Computed values

formula; case; method; remark; result
reaction Ru(Cp)* → Ru(cyclo[CCHCHCHCH])* + H* on Ru(10-15); -; harmonic transition-state theory on r²SCAN+rVV10//rev-vdW-DF2; "the same calculation in rev-vdW-DF2 missed its lab check on barriers; the barrier may be far too high, as the path may not begin at the reactant's lowest pose"; "log10 of the forward rate constant in s⁻¹ (200 °C) 3.7; log10 of the forward rate constant in s⁻¹ (300 °C) 5.3; log10 of the forward rate constant in s⁻¹ (400 °C) 6.5; log10 of the backward rate constant in s⁻¹ (300 °C, per site at unit coverages) 3.9"
reaction Rh(Me-amd)(CO)* → Rh(Me-amd)* + CO* on Rh(111); Me-amd: N,N'-dimethylacetamidinate; harmonic transition-state theory on optB88-vdW//rev-vdW-DF2; "the same calculation in rev-vdW-DF2 missed its lab check on barriers; an earlier saddle may be higher"; "log10 of the forward rate constant in s⁻¹ (200 °C) 6.2; log10 of the forward rate constant in s⁻¹ (300 °C) 7.4; log10 of the forward rate constant in s⁻¹ (400 °C) 8.4; log10 of the backward rate constant in s⁻¹ (300 °C, per site at unit coverages) 13.1"
reaction Mo((CH3)3CN)2(N(CH3)2)2* → Mo(CH3C(CH2)(CH3)N)((CH3)3CN)(N(CH3)2)2* + H* on Mo(110) precovered with 1.1 (CH3)3CN per nm²; 1.75 nm² cell; harmonic transition-state theory on rev-vdW-DF2; "this method missed its lab check on clean surfaces' barriers; an adsorbed state may be short-lived; may be too fast, as any rise to the separated fragments isn't counted"; "log10 of the forward rate constant in s⁻¹ (200 °C) 5.6; log10 of the forward rate constant in s⁻¹ (300 °C) 6.8; log10 of the forward rate constant in s⁻¹ (400 °C) 7.7"
the reaction CH2OH* → HCHO* + H* on Ir(211); -; harmonic transition-state theory on rev-vdW-DF2; this method missed its lab check on barriers; "log10 of the forward rate constant in s⁻¹ (200 °C) 8.2; log10 of the forward rate constant in s⁻¹ (300 °C) 9.0; log10 of the forward rate constant in s⁻¹ (400 °C) 9.5; log10 of the backward rate constant in s⁻¹ (300 °C, per site at unit coverages) 3.7"
the reaction BC* → B* + C* on Al-terminated Al3Ti(110); -; harmonic transition-state theory on rev-vdW-DF2; "this method missed its lab check on barriers; the saddle has no imaginary mode on a rigid slab; the surface itself rearranges"; "log10 of the forward rate constant in s⁻¹ (200 °C) -7.7; log10 of the forward rate constant in s⁻¹ (300 °C) -4.1; log10 of the forward rate constant in s⁻¹ (400 °C) -1.5"
reaction SiF* + H* → HF* + Si* on Si-terminated MnP-type RhSi(011) (axes b < a < c); -; harmonic transition-state theory on rev-vdW-DF2; this method missed its lab check on barriers; "log10 of the forward rate constant in s⁻¹ (200 °C, per site at unit coverages) -5.5; log10 of the forward rate constant in s⁻¹ (300 °C, per site at unit coverages) -2.2; log10 of the forward rate constant in s⁻¹ (400 °C, per site at unit coverages) 0.1; log10 of the backward rate constant in s⁻¹ (300 °C, per site at unit coverages) 7.6"
Al(C2H5)2* + ScI3* -> Al(C2H5)2I* + ScI2* on Al/Sc-terminated Al3Sc (111); -; harmonic transition-state theory on rev-vdW-DF2; "this method missed its lab check on barriers; a lower path, on which other bonds change too, may exist"; "log10 of the forward rate constant in s⁻¹ (200 °C, per site at unit coverages) -0.6; log10 of the forward rate constant in s⁻¹ (300 °C, per site at unit coverages) 1.7; log10 of the forward rate constant in s⁻¹ (400 °C, per site at unit coverages) 3.3"
CCN* → CN* + C* on Al/Rh-terminated RhAl(110); -; harmonic transition-state theory on r²SCAN+rVV10//rev-vdW-DF2; "the same calculation in rev-vdW-DF2 missed its lab check on barriers; the surface itself rearranges; a lower path, on which other bonds change too, may exist"; "log10 of the forward rate constant in s⁻¹ (200 °C) -6.7; log10 of the forward rate constant in s⁻¹ (300 °C) -3.3; log10 of the forward rate constant in s⁻¹ (400 °C) -0.9; log10 of the backward rate constant in s⁻¹ (300 °C, per site at unit coverages) -1.7"